Calculated properties

compound  space group  case  theory  remark  threshold defect concentration (lowering the lattice thermal conductivity at 300 K by 10%) [cm⁻³]  threshold defect concentration (lowering the lattice thermal conductivity at 300 K by 50%) [cm⁻³]
4H-SiC  P63mc  Na on Si's site, 4H polytype, quasi-cubic (k) Si site, charge -3, no free-carrier scattering, averaged over directions  r²SCAN + T-matrix and Boltzmann transport  this method missed its lab check on dopants that give free carriers; the defect's scattering is probably a little low  6e+18  1.2e+20